First-principles data

Crystal	Space group	System	Functional	Remark	Result
MgGdGa	P-62m	silicon at the gallium position (SiGa) (next to 6 Gd and 3 Mg), 16.7% Si doping	DFT (PBEsol)	doubtful	DOS within ~0.4 eV of EF 0.666 states/eV per atom; spin polarization near EF -33.18 %
CSi3	P-4m2	-	GFN1-xTB (tight binding)	-	DOS within ~0.4 eV of EF 0.108 states/eV per atom
TaSiC2	P3m1	P substituting for C (site 1 of 6), 1 in 24	r²SCAN+D3(BJ)-ATM	-	DOS within ~0.4 eV of EF 0.140 states/eV per atom
GeC3Si6	Cm	-	GFN1-xTB (tight binding)	-	DOS within ~0.4 eV of EF 0.079 states/eV per atom
Ge2Si3C3Sn2	P3m1	-	r2SCAN meta-GGA	-	DOS within ~0.4 eV of EF 0.077 states/eV per atom
TaMo2ReS8	Pmm2	bromine at the sulfur position (BrS) (next to 1 Mo and 2 Ta), substitution level 1/16	r²SCAN+rVV10	-	DOS within ~0.4 eV of EF 0.272 states/eV per atom
Ta2NbTe6	C2/m	-	DFT (PBEsol)	-	DOS within ~0.4 eV of EF 0.390 states/eV per atom
Ni4MgMnSn2	P4/mmm	-	DFT (PBE)	-	DOS within ~0.4 eV of EF 0.583 states/eV per atom; spin polarization near EF -13.55 %; maximum site-projected spin moment 3.534 μB; mixing energy relative to Ni2MnSn and Ni2MgSn in the Fm-3m structure 1.208 meV/atom